Computed values

According to HSE06, HgCd₂F₆ in I4/mmm, tetragonal has a calculated E_g (direct) of 4.01 eV, a D_calc of 7.31 g/cc and an E_hull (compound itself excluded from the hull) of 2 meV atom⁻¹.

At the r²SCAN+rVV10 level, RuSeS in P213 shows a calculated E_g (direct) of 0.99 eV.

At the HSE06 level, TlCuS in Pnma, orthorhombic shows a calculated E_g (direct) of 1.01 eV.

According to HSE06, LiBiS2 in R-3m has a calculated E_g (direct) of 1.99 eV.

At the HSE06 level, Si₂O₃Br₂ in I4₁, tetragonal shows a calculated E_g (direct) of 5.67 eV.

According to HSE06, LiAlP2O7 in P21 has a calculated E_g (direct) of 7.73 eV, a D_calc of 2.85 g/cc and an E_hull (compound itself excluded from the hull) of 2 meV atom⁻¹.

Experimentally, La2S3 (γ, Th3P4-defect structure, I-43d) has an optical gap of 2.8 eV. According to HSE06, La2S3 in Cmc21 has a calculated E_g (direct) of 1.99 eV.

According to r²SCAN+U+rVV10, FeBrCl2 in C2/c has a calculated E_g (direct) of 1.21 eV.

According to HSE06, Mg₃(SO₄)₂(OH)₂ in C2/m, monoclinic has a calculated E_g (direct) of 7.84 eV, a D_calc of 2.74 g/cc and an E_hull (compound itself excluded from the hull) of 12 meV atom⁻¹.

According to HSE06, potassium azide (KN₃) in R3̄m, rhombohedral has a calculated E_g (direct) of 6.02 eV.

According to r²SCAN+rVV10, MnCr₂O₈ in P3̄, trigonal has a calculated E_g (direct) of 1.82 eV.

At the HSE06 level, PTeCl in P6₃mc, hexagonal shows a calculated E_g (direct) of 1.56 eV.

According to HSE06, LiBiBr₆ in R3̄, rhombohedral has a calculated E_g (direct) of 0.66 eV.

At the HSE06 level, RbNa(NO₃)₂ in C2, monoclinic shows a calculated E_g (direct) of 4.87 eV.

At the r²SCANh level, LiSrNbS₄ in I4̄, tetragonal shows a calculated E_g (direct) of 2.37 eV, a D_calc of 3.01 g/cc and an E_hull (compound itself excluded from the hull) of 42 meV atom⁻¹.

According to HSE06, CsAgTe in Cmcm has a calculated E_g (direct) of 2.83 eV.

At the HSEsol level, antifluorite potassium hexachloropalladate shows a calculated E_g (direct) of 2.37 eV, a D_calc of 2.90 g/cc and an E_hull (compound itself excluded from the hull) of -60 meV atom⁻¹.

According to HSE06, Ba₂ZrTiO₆ in P4mm, tetragonal has a calculated E_g (direct) of 4.02 eV, a D_calc of 6.12 g/cc and an E_hull (compound itself excluded from the hull) of -1 meV atom⁻¹.

At the HSE06 level, AlSi2O5(OH) in P-1 shows a calculated E_g (direct) of 7.76 eV.

At the HSE06 level, LiBaBi in P4/nmm, tetragonal shows a calculated E_g (direct) of 0.67 eV.

At the HSE06 level, WSBr4 in I4 shows a calculated E_g (direct) of 2.29 eV.

At the r2SCAN level, MnB₂S₄ in I4̄, tetragonal shows a calculated E_g (direct) of 2.47 eV.

According to HSE06, K₂BaTiS₄ in I4̄2m, tetragonal has a calculated E_g (direct) of 2.95 eV.

At the r2SCAN level, Rb2OsO4 in P-62m shows a calculated E_g (direct) of 1.23 eV.

According to r²SCAN+rVV10, RbGa2NbO6 in P6322 has a calculated E_g (direct) of 3.58 eV.

At the HSE06 level, K2Tl8Se5 in C2 shows a calculated E_g (direct) of 0.62 eV.

According to HSE06, Sc2TeO6 in P42/mnm has a calculated E_g (direct) of 4.35 eV.

At the r2SCAN level, LiAl11P10Te2 in P1 shows a calculated E_g (direct) of 1.97 eV.

According to HSE06, Li3Y2As2P in R-3m has a calculated E_g (direct) of 1.23 eV.

At the r²SCAN+rVV10 level, NbBO₄ in I4₁/a, tetragonal shows a calculated E_g (direct) of 3.00 eV.

According to HSE06, ZrICl₂ in Amm2, orthorhombic has a calculated E_g (direct) of 1.09 eV.

According to HSE06, CaMgPb in F4̄3m, cubic has a calculated E_g (direct) of 0.96 eV.